wurtzite ZnO with Cd on 8.33% of the cation sites, (0001) film at 0% biaxial strain, one quasi-random Zn44Cd4O48 cell; DFT-LDA (remark: not checked against measurements); open-circuit LA velocity along c, vL^D 6.34 km/s
the reaction Rh(cyclo[CH2CHCHCHCHCH])* → Rh* + cyclo[CH2CHCHCHCHCH]* on Rh(211); harmonic transition-state theory on r²SCAN+rVV10//rev-vdW-DF2 (remark: the same calculation in rev-vdW-DF2 missed its lab check on barriers; an adsorbate's ring lies on the surface, and has nearly left its metal; the slab's lower magnetic state isn't used); log10 k_fwd (s⁻¹) at 200 °C 6.0; log10 k_fwd (s⁻¹) at 300 °C 7.2; log10 k_fwd (s⁻¹) at 400 °C 8.0
beta-Ga2O3 (C2/m), Ca on Ga's site next to Fe on Ga's site, charge -1, spin 5/2, on the Ga site with 6 O at a mean 2.00 Å and the Ga site with 6 O at a mean 2.00 Å, about C1 symmetry, nucleus: O with 1 Ga at 1.80 Å, 1 Fe at 1.88 Å and 1 Ca at 2.21 Å, 1.88 Å from the atom with the most spin; HSE06 hybrid DFT; net p-electron spin within the atom's projector augmented-wave sphere 0.150 electrons
the gas-phase protolysis ScBr3 + CH3CH(CH3)OH → Sc(CH3CH(CH3)O)Br2 + HBr; ωB97X-D3(BJ); length of the newly formed Sc–O bond in the first product 1.81 Å; Mayer bond order (MBO) of the newly formed Sc–O bond in the first product 1.08; partial atomic charge (Hirshfeld) on Sc in product 1 0.66 e; H-Br distance (new bond, second product) 1.42 Å; Mayer bond order (MBO) of the newly formed H–Br bond in the second product 0.99
B4 zinc monoxide, Zn-site vanadium, in its lowest form at each charge; HSE06 hybrid DFT (remark: not checked against measurements); lowest diagonal component of the elastic dipole tensor in its principal axes, for charge state +3 and a Fermi level at the valence band edge (positive if it swells the crystal) 11.2 eV; middle of the three eigenvalues of the elastic dipole P, charge state q = +3, Fermi level pinned at the VBM, P > 0 for expansion 15.2 eV; largest eigenvalue of the defect force-dipole tensor at charge +3, with the Fermi level at the valence band edge (positive when the defect expands the lattice) 15.2 eV
m-hafnium dioxide, Hf-site Ba neighboring Hf-site Ba, charge -1, spin 1/2, about C1 symmetry, nucleus: Hf with 7 O at 2.03 to 2.23 Å, 6.57 Å from the atom with the most spin; DD-PBE0 on HSE06 geometries (remark: this charge is never the stable one); net unpaired spin inside the atomic Voronoi polyhedron 0.000 electrons
clean Ir(111) single-crystal surface, ordered monolayer of the carboxylic acid C13H10O2 (R-COOH → RCOO* + ½ H2, R = biphenyl-4-yl); r²SCAN+rVV10 on rev-vdW-DF2 geometries (remark: not checked against measurements; a thicker slab probably binds a little more strongly; a small difference, which magnifies errors); ΔE per added molecule (3.93 → 4.49 molecules/nm², ΔE < 0 favorable) -1.9 eV; ΔE per added molecule (4.49 → 5.24 molecules/nm², ΔE < 0 favorable) -1.4 eV
unsupported 6-cation-layer HfO2 (001) slab cleaved from the monoclinic P21/c phase, 2×1 cell, bare, doped with 1 La for Hf and 1 interstitial H per 53 Å² cell, dopants in the second cation layer; r²SCAN+rVV10 (remark: not checked against measurements; includes a lasting rearrangement of the host; includes a move of the H to the surface); mean Δ bond vector, doped vs undoped, in cation layer 1 from the dopant-side face 0.64 Å; mean Δ bond vector, doped vs undoped, in cation layer 2 from the dopant-side face 0.38 Å; mean Δ bond vector, doped vs undoped, in cation layer 3 from the dopant-side face 0.12 Å; mean Δ bond vector, doped vs undoped, in cation layer 4 from the dopant-side face 0.05 Å; mean Δ bond vector, doped vs undoped, in cation layer 5 from the dopant-side face 0.03 Å; mean Δ bond vector, doped vs undoped, in cation layer 6 from the dopant-side face 0.02 Å